[AM05] MgZn4S4Te (R3m): hole mass (harmonic mean over directions) = 0.303 m_e